Relaxed structures from a DFT study of an adlayer of NH2 on Ir(100)

They can include metastable forms and reference structures, such as a clean host or a free molecule. Learned potentials proposed many of the starting structures, and made any amorphous part.

A slab (H28Ir80N14), relaxed in rev-vdW-DF2 with the first 48 atoms held:
122
Lattice="10.9144 0 0 0 10.9144 0 0 0 25" pbc="T T F"
Ir 0 0 6
Ir 2.729 0 6
Ir 5.457 0 6
Ir 8.186 0 6
Ir 0 2.729 6
Ir 2.729 2.729 6
Ir 5.457 2.729 6
Ir 8.186 2.729 6
Ir 0 5.457 6
Ir 2.729 5.457 6
Ir 5.457 5.457 6
Ir 8.186 5.457 6
Ir 0 8.186 6
Ir 2.729 8.186 6
Ir 5.457 8.186 6
Ir 8.186 8.186 6
Ir 1.364 1.364 7.929
Ir 4.093 1.364 7.929
Ir 6.822 1.364 7.929
Ir 9.55 1.364 7.929
Ir 1.364 4.093 7.929
Ir 4.093 4.093 7.929
Ir 6.822 4.093 7.929
Ir 9.55 4.093 7.929
Ir 1.364 6.822 7.929
Ir 4.093 6.822 7.929
Ir 6.822 6.822 7.929
Ir 9.55 6.822 7.929
Ir 1.364 9.55 7.929
Ir 4.093 9.55 7.929
Ir 6.822 9.55 7.929
Ir 9.55 9.55 7.929
Ir 0 0 9.859
Ir 2.729 0 9.859
Ir 5.457 0 9.859
Ir 8.186 0 9.859
Ir 0 2.729 9.859
Ir 2.729 2.729 9.859
Ir 5.457 2.729 9.859
Ir 8.186 2.729 9.859
Ir 0 5.457 9.859
Ir 2.729 5.457 9.859
Ir 5.457 5.457 9.859
Ir 8.186 5.457 9.859
Ir 0 8.186 9.859
Ir 2.729 8.186 9.859
Ir 5.457 8.186 9.859
Ir 8.186 8.186 9.859
Ir 1.378 1.389 11.813
Ir 4.076 1.372 11.816
Ir 6.826 1.366 11.824
Ir 9.555 1.369 11.797
Ir 1.379 4.082 11.814
Ir 4.079 4.068 11.816
Ir 6.815 4.091 11.798
Ir 9.544 4.089 11.824
Ir 1.377 6.847 11.813
Ir 4.076 6.829 11.816
Ir 6.825 6.823 11.824
Ir 9.554 6.826 11.797
Ir 1.38 9.539 11.814
Ir 4.08 9.525 11.816
Ir 6.816 9.548 11.798
Ir 9.545 9.546 11.825
Ir 10.9 0.017 13.612
Ir 5.46 5.44 13.625
Ir 10.897 5.474 13.61
Ir 5.462 10.897 13.624
Ir 0.002 2.725 13.683
Ir 2.729 2.726 13.725
Ir 5.474 2.733 13.667
Ir 0.002 8.183 13.683
Ir 2.729 8.184 13.725
Ir 5.475 8.19 13.668
Ir 2.717 0 13.843
Ir 8.181 0.001 13.777
Ir 8.193 2.726 13.776
Ir 2.711 5.457 13.843
Ir 8.178 5.458 13.776
Ir 8.193 8.183 13.776
N 7.939 1.36 15.267
N 8.418 4.096 15.267
N 1.178 5.448 15.267
N 4.23 5.452 15.263
N 7.94 6.817 15.268
N 8.418 9.553 15.267
N 1.185 10.906 15.266
N 4.236 10.91 15.265
H 6.99 1.515 15.691
N 5.585 2.658 15.707
N 10.804 2.811 15.744
H 9.36 3.992 15.701
H 6.991 6.974 15.691
N 5.585 8.112 15.707
N 10.803 8.271 15.743
H 9.361 9.447 15.701
H 1.091 0.838 15.834
N 2.853 2.739 15.776
H 0.977 4.616 15.835
H 4.254 4.598 15.828
H 1.082 6.294 15.834
N 2.852 8.193 15.776
H 0.988 10.075 15.836
H 4.265 10.056 15.831
H 4.358 0.826 15.853
H 4.346 6.283 15.852
H 8.665 1.312 15.991
H 4.588 2.696 16.027
H 7.683 4.115 15.981
H 8.666 6.771 15.99
H 4.587 8.145 16.027
H 7.683 9.571 15.981
H 10.244 2.048 16.136
H 0.828 2.692 16.137
H 6.031 3.501 16.089
H 10.25 7.504 16.137
H 0.829 8.161 16.135
H 6.027 8.957 16.09
H 2.565 1.893 16.273
H 2.478 3.556 16.265
H 2.554 7.35 16.273
H 2.49 9.014 16.267

A slab (H28Ir80N14), relaxed in rev-vdW-DF2 with the first 48 atoms held:
122
Lattice="10.9144 0 0 0 10.9144 0 0 0 25" pbc="T T F"
Ir 0 0 6
Ir 2.729 0 6
Ir 5.457 0 6
Ir 8.186 0 6
Ir 0 2.729 6
Ir 2.729 2.729 6
Ir 5.457 2.729 6
Ir 8.186 2.729 6
Ir 0 5.457 6
Ir 2.729 5.457 6
Ir 5.457 5.457 6
Ir 8.186 5.457 6
Ir 0 8.186 6
Ir 2.729 8.186 6
Ir 5.457 8.186 6
Ir 8.186 8.186 6
Ir 1.364 1.364 7.929
Ir 4.093 1.364 7.929
Ir 6.822 1.364 7.929
Ir 9.55 1.364 7.929
Ir 1.364 4.093 7.929
Ir 4.093 4.093 7.929
Ir 6.822 4.093 7.929
Ir 9.55 4.093 7.929
Ir 1.364 6.822 7.929
Ir 4.093 6.822 7.929
Ir 6.822 6.822 7.929
Ir 9.55 6.822 7.929
Ir 1.364 9.55 7.929
Ir 4.093 9.55 7.929
Ir 6.822 9.55 7.929
Ir 9.55 9.55 7.929
Ir 0 0 9.859
Ir 2.729 0 9.859
Ir 5.457 0 9.859
Ir 8.186 0 9.859
Ir 0 2.729 9.859
Ir 2.729 2.729 9.859
Ir 5.457 2.729 9.859
Ir 8.186 2.729 9.859
Ir 0 5.457 9.859
Ir 2.729 5.457 9.859
Ir 5.457 5.457 9.859
Ir 8.186 5.457 9.859
Ir 0 8.186 9.859
Ir 2.729 8.186 9.859
Ir 5.457 8.186 9.859
Ir 8.186 8.186 9.859
Ir 1.385 1.363 11.801
Ir 4.074 1.363 11.82
Ir 6.813 1.362 11.833
Ir 9.514 1.362 11.805
Ir 1.368 4.085 11.797
Ir 4.097 4.086 11.828
Ir 6.832 4.082 11.809
Ir 9.564 4.074 11.793
Ir 4.1 6.821 11.804
Ir 6.841 6.814 11.824
Ir 9.572 6.844 11.812
Ir 1.365 6.856 11.807
Ir 4.078 9.535 11.828
Ir 6.824 9.534 11.812
Ir 1.375 9.569 11.816
Ir 9.516 9.56 11.819
Ir 0.024 2.764 13.622
Ir 8.192 5.423 13.627
Ir 2.751 5.484 13.622
Ir 2.695 0.013 13.706
Ir 10.854 0.038 13.732
Ir 8.192 2.743 13.699
Ir 2.71 2.757 13.711
Ir 8.224 8.149 13.72
Ir 0.013 8.173 13.671
Ir 2.727 8.166 13.701
Ir 5.412 10.882 13.742
Ir 8.167 10.909 13.697
Ir 5.449 2.698 13.803
Ir 5.468 5.436 13.765
Ir 0.018 5.466 13.781
Ir 5.495 8.159 13.774
N 10.87 1.502 15.224
N 9.463 5.386 15.232
N 1.494 5.469 15.233
N 0.036 9.521 15.232
N 5.52 1.293 15.27
N 5.3 4.085 15.282
N 5.681 6.791 15.273
N 5.372 9.527 15.26
N 8.042 0.019 15.749
H 6.617 6.77 15.705
N 2.526 10.887 15.725
H 6.404 1.069 15.772
H 0.772 1.284 15.812
H 10.029 1.747 15.775
N 8.299 2.835 15.754
N 2.674 2.988 15.766
H 4.384 4.121 15.753
H 9.535 4.514 15.767
H 1.662 4.62 15.797
H 9.313 6.21 15.83
H 1.453 6.314 15.808
N 8.271 7.905 15.777
N 2.858 8.123 15.767
H 4.493 9.377 15.781
H 10.123 9.609 15.829
H 0.891 9.787 15.755
H 4.705 1.206 15.887
H 6.174 9.662 15.887
H 6.075 4.078 15.953
H 4.945 6.8 15.985
H 7.944 3.729 16.106
H 3.169 7.197 16.08
H 8.159 9.972 16.083
H 8.812 0.544 16.175
H 2.825 0.818 16.213
H 7.737 2.108 16.206
H 1.81 2.643 16.194
H 9.163 8.134 16.224
H 1.925 8.238 16.184
H 2.929 10.049 16.166
H 3.447 2.548 16.277
H 7.528 8.336 16.336

A slab (H28Ir80N14), relaxed in rev-vdW-DF2 with the first 48 atoms held:
122
Lattice="10.9144 0 0 0 10.9144 0 0 0 25" pbc="T T F"
Ir 0 0 6
Ir 2.729 0 6
Ir 5.457 0 6
Ir 8.186 0 6
Ir 0 2.729 6
Ir 2.729 2.729 6
Ir 5.457 2.729 6
Ir 8.186 2.729 6
Ir 0 5.457 6
Ir 2.729 5.457 6
Ir 5.457 5.457 6
Ir 8.186 5.457 6
Ir 0 8.186 6
Ir 2.729 8.186 6
Ir 5.457 8.186 6
Ir 8.186 8.186 6
Ir 1.364 1.364 7.929
Ir 4.093 1.364 7.929
Ir 6.822 1.364 7.929
Ir 9.55 1.364 7.929
Ir 1.364 4.093 7.929
Ir 4.093 4.093 7.929
Ir 6.822 4.093 7.929
Ir 9.55 4.093 7.929
Ir 1.364 6.822 7.929
Ir 4.093 6.822 7.929
Ir 6.822 6.822 7.929
Ir 9.55 6.822 7.929
Ir 1.364 9.55 7.929
Ir 4.093 9.55 7.929
Ir 6.822 9.55 7.929
Ir 9.55 9.55 7.929
Ir 0 0 9.859
Ir 2.729 0 9.859
Ir 5.457 0 9.859
Ir 8.186 0 9.859
Ir 0 2.729 9.859
Ir 2.729 2.729 9.859
Ir 5.457 2.729 9.859
Ir 8.186 2.729 9.859
Ir 0 5.457 9.859
Ir 2.729 5.457 9.859
Ir 5.457 5.457 9.859
Ir 8.186 5.457 9.859
Ir 0 8.186 9.859
Ir 2.729 8.186 9.859
Ir 5.457 8.186 9.859
Ir 8.186 8.186 9.859
Ir 1.384 1.34 11.814
Ir 4.093 1.373 11.813
Ir 6.838 1.37 11.809
Ir 9.543 1.355 11.809
Ir 1.362 4.084 11.76
Ir 4.118 4.091 11.781
Ir 6.849 4.104 11.837
Ir 9.539 4.098 11.797
Ir 1.373 6.827 11.801
Ir 4.084 6.823 11.839
Ir 6.816 6.836 11.823
Ir 9.524 6.841 11.798
Ir 1.37 9.541 11.837
Ir 6.818 9.55 11.816
Ir 4.063 9.551 11.821
Ir 9.532 9.554 11.841
Ir 0.017 2.8 13.641
Ir 0.026 5.376 13.623
Ir 2.734 0.03 13.713
Ir 5.466 0.004 13.712
Ir 8.197 0.03 13.687
Ir 2.724 2.721 13.651
Ir 8.235 2.744 13.689
Ir 2.71 5.459 13.651
Ir 8.207 5.475 13.687
Ir 2.696 8.152 13.722
Ir 8.161 8.195 13.701
Ir 5.443 2.723 13.782
Ir 5.446 5.431 13.789
Ir 10.872 8.116 13.761
Ir 5.435 8.195 13.795
Ir 0.012 10.908 13.791
N 5.527 1.327 15.249
N 0.11 1.505 15.223
N 2.55 4.091 15.237
N 10.862 6.625 15.217
N 5.679 4.066 15.287
N 5.269 6.805 15.277
N 10.909 9.483 15.275
N 5.396 9.607 15.266
N 8.102 0.066 15.723
H 0.992 1.455 15.739
N 8.259 2.852 15.727
H 6.622 3.925 15.7
H 1.613 4.092 15.653
N 8.366 5.567 15.712
H 9.965 6.383 15.71
H 4.349 6.852 15.73
N 8.162 8.304 15.742
N 2.897 0.109 15.774
H 6.419 1.166 15.755
N 2.521 8.12 15.783
H 0.854 9.264 15.816
H 4.516 9.841 15.765
H 4.715 1.207 15.865
H 10.237 1.544 15.876
H 0.742 6.716 15.854
H 10.065 9.452 15.86
H 6.207 9.723 15.883
H 9.206 3.088 16.047
H 3.253 4.095 15.981
H 4.977 4.058 16.035
H 6.006 6.763 15.989
H 8.11 9.964 16.002
H 8.985 0.411 16.118
H 2.797 1.07 16.124
H 8.307 4.614 16.101
H 7.604 6.096 16.141
H 7.248 8.084 16.149
H 7.999 1.955 16.157
H 2.53 7.166 16.165
H 8.815 7.638 16.164
H 2.18 10.466 16.25
H 3.261 8.633 16.272

A slab (H28Ir80N14), relaxed in rev-vdW-DF2 with the first 48 atoms held:
122
Lattice="10.9144 0 0 0 10.9144 0 0 0 25" pbc="T T F"
Ir 0 0 6
Ir 2.729 0 6
Ir 5.457 0 6
Ir 8.186 0 6
Ir 0 2.729 6
Ir 2.729 2.729 6
Ir 5.457 2.729 6
Ir 8.186 2.729 6
Ir 0 5.457 6
Ir 2.729 5.457 6
Ir 5.457 5.457 6
Ir 8.186 5.457 6
Ir 0 8.186 6
Ir 2.729 8.186 6
Ir 5.457 8.186 6
Ir 8.186 8.186 6
Ir 1.364 1.364 7.929
Ir 4.093 1.364 7.929
Ir 6.822 1.364 7.929
Ir 9.55 1.364 7.929
Ir 1.364 4.093 7.929
Ir 4.093 4.093 7.929
Ir 6.822 4.093 7.929
Ir 9.55 4.093 7.929
Ir 1.364 6.822 7.929
Ir 4.093 6.822 7.929
Ir 6.822 6.822 7.929
Ir 9.55 6.822 7.929
Ir 1.364 9.55 7.929
Ir 4.093 9.55 7.929
Ir 6.822 9.55 7.929
Ir 9.55 9.55 7.929
Ir 0 0 9.859
Ir 2.729 0 9.859
Ir 5.457 0 9.859
Ir 8.186 0 9.859
Ir 0 2.729 9.859
Ir 2.729 2.729 9.859
Ir 5.457 2.729 9.859
Ir 8.186 2.729 9.859
Ir 0 5.457 9.859
Ir 2.729 5.457 9.859
Ir 5.457 5.457 9.859
Ir 8.186 5.457 9.859
Ir 0 8.186 9.859
Ir 2.729 8.186 9.859
Ir 5.457 8.186 9.859
Ir 8.186 8.186 9.859
Ir 1.368 1.365 11.849
Ir 4.076 1.374 11.811
Ir 6.846 1.376 11.838
Ir 9.569 1.372 11.817
Ir 1.372 4.066 11.813
Ir 4.072 4.074 11.807
Ir 6.817 4.095 11.796
Ir 9.545 4.082 11.832
Ir 1.38 6.843 11.802
Ir 4.068 6.835 11.815
Ir 6.802 6.811 11.796
Ir 9.551 6.805 11.781
Ir 1.373 9.543 11.822
Ir 4.084 9.53 11.805
Ir 6.835 9.559 11.799
Ir 9.552 9.558 11.834
Ir 5.468 5.45 13.621
Ir 10.905 5.468 13.606
Ir 8.17 8.19 13.614
Ir 5.48 10.904 13.6
Ir 2.721 2.734 13.723
Ir 10.904 2.721 13.701
Ir 5.456 2.761 13.653
Ir 10.89 8.132 13.651
Ir 2.733 8.183 13.72
Ir 5.454 8.194 13.675
Ir 0.027 10.884 13.749
Ir 2.804 0.009 13.835
Ir 8.169 2.761 13.774
Ir 2.724 5.46 13.831
Ir 8.179 5.502 13.792
Ir 8.09 10.809 13.89
N 7.744 1.371 15.23
N 8.011 6.967 15.233
N 9.573 10.471 15.227
N 4.309 0.055 15.266
N 8.393 4.134 15.29
N 1.204 5.428 15.255
N 4.241 5.484 15.259
N 1.375 10.866 15.294
H 6.781 1.576 15.601
H 9.791 9.51 15.614
N 5.511 2.723 15.695
H 9.33 4.081 15.727
H 7.075 7.078 15.685
N 10.747 8.098 15.695
N 5.673 8.207 15.718
H 4.445 0.908 15.822
N 2.823 2.77 15.771
N 10.8 2.823 15.758
H 0.973 4.585 15.801
H 4.252 4.647 15.848
H 1.178 6.264 15.845
H 4.4 6.326 15.821
N 2.606 8.219 15.78
H 4.433 10.137 15.849
H 1.269 0.772 15.899
H 8.76 7.017 15.926
H 1.346 10.005 15.852
H 9.636 0.231 16.002
H 8.39 1.392 16.03
H 4.511 2.8 16.006
H 7.662 4.165 16.008
H 10.42 7.189 16.039
H 0.815 8.194 16.038
H 6.28 8.985 16.006
H 6.009 3.532 16.084
H 10.075 2.224 16.166
H 0.771 2.535 16.185
H 2.924 7.359 16.237
H 4.789 8.284 16.229
H 3.083 8.998 16.24
H 2.615 1.906 16.279
H 2.376 3.552 16.252

A slab (H32Ir80N16), relaxed in rev-vdW-DF2 with the first 48 atoms held:
128
Lattice="10.9144 0 0 0 10.9144 0 0 0 25" pbc="T T F"
Ir 0 0 6
Ir 2.729 0 6
Ir 5.457 0 6
Ir 8.186 0 6
Ir 0 2.729 6
Ir 2.729 2.729 6
Ir 5.457 2.729 6
Ir 8.186 2.729 6
Ir 0 5.457 6
Ir 2.729 5.457 6
Ir 5.457 5.457 6
Ir 8.186 5.457 6
Ir 0 8.186 6
Ir 2.729 8.186 6
Ir 5.457 8.186 6
Ir 8.186 8.186 6
Ir 1.364 1.364 7.929
Ir 4.093 1.364 7.929
Ir 6.822 1.364 7.929
Ir 9.55 1.364 7.929
Ir 1.364 4.093 7.929
Ir 4.093 4.093 7.929
Ir 6.822 4.093 7.929
Ir 9.55 4.093 7.929
Ir 1.364 6.822 7.929
Ir 4.093 6.822 7.929
Ir 6.822 6.822 7.929
Ir 9.55 6.822 7.929
Ir 1.364 9.55 7.929
Ir 4.093 9.55 7.929
Ir 6.822 9.55 7.929
Ir 9.55 9.55 7.929
Ir 0 0 9.859
Ir 2.729 0 9.859
Ir 5.457 0 9.859
Ir 8.186 0 9.859
Ir 0 2.729 9.859
Ir 2.729 2.729 9.859
Ir 5.457 2.729 9.859
Ir 8.186 2.729 9.859
Ir 0 5.457 9.859
Ir 2.729 5.457 9.859
Ir 5.457 5.457 9.859
Ir 8.186 5.457 9.859
Ir 0 8.186 9.859
Ir 2.729 8.186 9.859
Ir 5.457 8.186 9.859
Ir 8.186 8.186 9.859
Ir 1.357 1.364 11.802
Ir 4.114 1.354 11.799
Ir 6.819 1.351 11.815
Ir 9.569 1.373 11.833
Ir 1.344 4.102 11.798
Ir 4.1 4.091 11.802
Ir 6.803 4.086 11.832
Ir 9.553 4.108 11.814
Ir 1.345 6.829 11.832
Ir 4.095 6.807 11.814
Ir 6.801 6.813 11.798
Ir 9.557 6.824 11.802
Ir 4.112 9.542 11.833
Ir 1.362 9.564 11.815
Ir 6.814 9.55 11.803
Ir 9.571 9.561 11.799
Ir 0.021 0.01 13.698
Ir 2.727 2.727 13.675
Ir 5.452 2.698 13.681
Ir 0.004 2.76 13.68
Ir 5.436 5.447 13.696
Ir 10.893 5.467 13.696
Ir 5.461 8.154 13.68
Ir 8.184 8.188 13.675
Ir 10.91 8.216 13.681
Ir 5.479 10.905 13.698
Ir 2.737 0.006 13.774
Ir 8.186 2.732 13.771
Ir 2.722 5.446 13.772
Ir 8.179 5.468 13.772
Ir 2.728 8.182 13.771
Ir 8.194 10.908 13.774
N 2.774 1.423 15.233
N 2.688 4.031 15.232
N 8.145 6.884 15.232
N 8.231 9.492 15.233
N 8.346 1.362 15.265
N 8.025 4.105 15.264
N 2.568 6.81 15.264
N 2.888 9.553 15.265
N 0.008 0.112 15.746
H 9.255 1.29 15.745
H 3.659 1.673 15.726
N 5.287 2.666 15.713
N 0.166 2.794 15.713
H 1.804 3.79 15.73
H 7.115 4.189 15.743
N 5.458 5.349 15.745
N 0.001 5.566 15.745
H 1.658 6.725 15.743
H 7.261 7.125 15.73
N 5.623 8.12 15.713
N 10.744 8.249 15.713
H 9.116 9.242 15.726
H 3.797 9.624 15.745
N 5.466 10.802 15.746
H 1.958 1.571 15.838
H 3.506 3.873 15.831
H 8.964 7.042 15.831
H 7.415 9.344 15.838
H 7.585 1.391 15.952
H 0.053 1.804 16.033
H 5.427 3.647 16.042
H 8.787 4.088 15.951
H 3.329 6.827 15.951
H 10.885 7.267 16.042
H 5.51 9.11 16.033
H 2.127 9.523 15.951
H 4.517 5.432 16.145
H 9.975 5.483 16.145
H 6.399 0.012 16.151
H 4.886 0.607 16.185
H 6.012 2.106 16.167
H 10.327 3.319 16.164
H 0.536 4.805 16.172
H 5.993 6.109 16.172
H 4.87 7.595 16.164
H 0.555 8.809 16.167
H 10.344 10.307 16.185
H 0.942 10.903 16.151

A slab (H32Ir80N16), relaxed in rev-vdW-DF2 with the first 48 atoms held:
128
Lattice="10.9144 0 0 0 10.9144 0 0 0 25" pbc="T T F"
Ir 0 0 6
Ir 2.729 0 6
Ir 5.457 0 6
Ir 8.186 0 6
Ir 0 2.729 6
Ir 2.729 2.729 6
Ir 5.457 2.729 6
Ir 8.186 2.729 6
Ir 0 5.457 6
Ir 2.729 5.457 6
Ir 5.457 5.457 6
Ir 8.186 5.457 6
Ir 0 8.186 6
Ir 2.729 8.186 6
Ir 5.457 8.186 6
Ir 8.186 8.186 6
Ir 1.364 1.364 7.929
Ir 4.093 1.364 7.929
Ir 6.822 1.364 7.929
Ir 9.55 1.364 7.929
Ir 1.364 4.093 7.929
Ir 4.093 4.093 7.929
Ir 6.822 4.093 7.929
Ir 9.55 4.093 7.929
Ir 1.364 6.822 7.929
Ir 4.093 6.822 7.929
Ir 6.822 6.822 7.929
Ir 9.55 6.822 7.929
Ir 1.364 9.55 7.929
Ir 4.093 9.55 7.929
Ir 6.822 9.55 7.929
Ir 9.55 9.55 7.929
Ir 0 0 9.859
Ir 2.729 0 9.859
Ir 5.457 0 9.859
Ir 8.186 0 9.859
Ir 0 2.729 9.859
Ir 2.729 2.729 9.859
Ir 5.457 2.729 9.859
Ir 8.186 2.729 9.859
Ir 0 5.457 9.859
Ir 2.729 5.457 9.859
Ir 5.457 5.457 9.859
Ir 8.186 5.457 9.859
Ir 0 8.186 9.859
Ir 2.729 8.186 9.859
Ir 5.457 8.186 9.859
Ir 8.186 8.186 9.859
Ir 1.375 1.373 11.805
Ir 4.078 1.369 11.802
Ir 6.824 1.359 11.806
Ir 9.522 1.369 11.795
Ir 1.416 4.078 11.791
Ir 4.11 4.082 11.811
Ir 6.85 4.082 11.82
Ir 9.545 4.073 11.794
Ir 1.371 6.846 11.815
Ir 4.088 6.828 11.81
Ir 6.835 6.82 11.813
Ir 9.545 6.832 11.825
Ir 1.334 9.549 11.848
Ir 4.054 9.548 11.821
Ir 6.815 9.532 11.824
Ir 9.54 9.538 11.865
Ir 0.037 5.43 13.558
Ir 2.709 0.032 13.681
Ir 8.17 0.018 13.678
Ir 10.863 0.092 13.692
Ir 2.751 2.739 13.704
Ir 8.2 2.725 13.697
Ir 5.497 5.418 13.73
Ir 2.73 5.479 13.653
Ir 8.218 5.469 13.684
Ir 2.714 8.198 13.697
Ir 8.166 8.173 13.715
Ir 5.417 10.879 13.72
Ir 5.461 2.688 13.771
Ir 0.016 2.761 13.813
Ir 5.442 8.135 13.796
Ir 10.901 7.999 13.901
N 10.85 9.598 15.147
N 5.554 1.292 15.242
N 0.021 4.246 15.216
N 0.132 1.363 15.281
N 5.511 4.064 15.251
N 5.302 6.727 15.263
N 5.383 9.542 15.258
N 2.526 0.037 15.695
N 8.042 0.028 15.712
H 1.035 1.03 15.719
H 6.447 1.049 15.724
N 8.154 2.798 15.736
N 2.768 2.869 15.743
N 8.386 5.43 15.694
N 2.782 5.56 15.66
H 4.374 6.457 15.693
N 2.694 8.299 15.721
H 9.985 9.621 15.7
H 6.384 3.97 15.793
H 0.868 4.295 15.791
H 10.081 4.476 15.757
N 0.069 7.141 15.823
N 8.116 8.273 15.75
H 4.505 9.552 15.79
H 0.757 9.704 15.76
H 4.767 1.235 15.895
H 4.688 4.157 15.857
H 10.254 6.421 15.946
H 6.069 6.636 15.939
H 6.193 9.659 15.876
H 10.278 1.37 15.96
H 2.76 4.565 15.996
H 1.949 6.059 16.011
H 1.837 7.829 16.05
H 2.631 9.948 16.013
H 8.072 9.929 16.002
H 9.095 2.908 16.131
H 8.05 4.52 16.064
H 8.859 0.459 16.157
H 3.169 0.635 16.219
H 7.784 1.938 16.151
H 1.991 2.39 16.202
H 3.623 2.537 16.197
H 7.931 6.201 16.183
H 8.877 7.737 16.175
H 3.464 7.79 16.159
H 7.237 7.982 16.188
H 10.755 7.875 16.51

A slab (H32Ir80N16), relaxed in rev-vdW-DF2 with the first 48 atoms held:
128
Lattice="10.9144 0 0 0 10.9144 0 0 0 25" pbc="T T F"
Ir 0 0 6
Ir 2.729 0 6
Ir 5.457 0 6
Ir 8.186 0 6
Ir 0 2.729 6
Ir 2.729 2.729 6
Ir 5.457 2.729 6
Ir 8.186 2.729 6
Ir 0 5.457 6
Ir 2.729 5.457 6
Ir 5.457 5.457 6
Ir 8.186 5.457 6
Ir 0 8.186 6
Ir 2.729 8.186 6
Ir 5.457 8.186 6
Ir 8.186 8.186 6
Ir 1.364 1.364 7.929
Ir 4.093 1.364 7.929
Ir 6.822 1.364 7.929
Ir 9.55 1.364 7.929
Ir 1.364 4.093 7.929
Ir 4.093 4.093 7.929
Ir 6.822 4.093 7.929
Ir 9.55 4.093 7.929
Ir 1.364 6.822 7.929
Ir 4.093 6.822 7.929
Ir 6.822 6.822 7.929
Ir 9.55 6.822 7.929
Ir 1.364 9.55 7.929
Ir 4.093 9.55 7.929
Ir 6.822 9.55 7.929
Ir 9.55 9.55 7.929
Ir 0 0 9.859
Ir 2.729 0 9.859
Ir 5.457 0 9.859
Ir 8.186 0 9.859
Ir 0 2.729 9.859
Ir 2.729 2.729 9.859
Ir 5.457 2.729 9.859
Ir 8.186 2.729 9.859
Ir 0 5.457 9.859
Ir 2.729 5.457 9.859
Ir 5.457 5.457 9.859
Ir 8.186 5.457 9.859
Ir 0 8.186 9.859
Ir 2.729 8.186 9.859
Ir 5.457 8.186 9.859
Ir 8.186 8.186 9.859
Ir 1.363 1.361 11.813
Ir 4.101 1.379 11.776
Ir 6.852 1.387 11.799
Ir 1.358 4.089 11.796
Ir 4.121 4.088 11.799
Ir 6.827 4.094 11.837
Ir 9.573 4.103 11.806
Ir 1.346 6.828 11.815
Ir 4.107 6.813 11.805
Ir 6.814 6.819 11.821
Ir 9.558 6.83 11.809
Ir 4.086 9.524 11.787
Ir 6.841 9.525 11.789
Ir 1.358 9.559 11.809
Ir 9.556 9.563 11.836
Ir 9.569 1.372 11.856
Ir 5.399 10.91 13.53
Ir -0.001 0.002 13.713
Ir 2.782 2.718 13.72
Ir 5.468 2.717 13.696
Ir 0.035 2.761 13.686
Ir 2.7 5.435 13.716
Ir 5.45 5.456 13.705
Ir 8.201 5.455 13.731
Ir 10.906 5.465 13.689
Ir 0.026 8.203 13.672
Ir 5.458 8.187 13.686
Ir 2.742 10.894 13.74
Ir 8.197 2.696 13.795
Ir 2.74 8.151 13.77
Ir 8.151 8.221 13.752
Ir 8.112 10.904 14.071
N 6.36 0.002 15.244
N 2.844 1.358 15.238
N 2.719 4.072 15.219
N 8.224 6.818 15.238
N 2.943 9.535 15.246
N 8.085 4.12 15.257
N 2.709 6.759 15.25
N 8.564 1.456 15.372
N 8.512 9.415 15.365
H 3.737 1.319 15.741
H 9.531 1.411 15.711
N 0.264 2.819 15.723
H 1.855 3.817 15.748
N 0.044 5.559 15.741
N 10.873 8.213 15.704
H 9.473 9.085 15.694
H 3.875 9.541 15.688
N 0.128 0.115 15.766
H 6.117 0.887 15.756
N 5.485 2.495 15.772
H 3.539 4.252 15.812
H 7.202 4.279 15.753
N 5.274 5.472 15.755
H 3.563 6.536 15.795
H 1.851 6.69 15.812
H 7.406 6.709 15.845
H 9.069 6.96 15.802
N 5.47 8.393 15.762
H 6.12 10.047 15.773
H 2.057 1.468 15.884
H 8.868 4.123 15.917
H 0.254 1.824 16.048
H 0.113 7.229 16.027
H 2.217 9.495 15.969
H 0.585 4.787 16.141
H 7.83 9.348 16.129
H 1.043 10.769 16.139
H 7.913 1.523 16.163
H 6.305 2.883 16.247
H 10.392 3.271 16.198
H 5.498 4.592 16.225
H 10.029 5.459 16.163
H 4.718 7.869 16.219
H 6.335 8.05 16.193
H 0.645 8.816 16.158
H 4.668 2.873 16.262
H 5.737 6.229 16.261
H 10.361 10.447 16.257
